{"formula": "Sc2Ti3Si3", "sg": "P6_3/mcm", "xc": "GGA-PBE", "energy of formation [eV per atom]": -0.64}